Simulation summary

YTeI in Pmmn | DD-r2SCANH with spin-orbit coupling | excess of the smallest direct bandgap over the fundamental bandgap at the DD-r2SCANH level: 0.06 eV
ScTaO4 in C2/m | r2SCAN | formation enthalpy: -3.45 eV atom⁻¹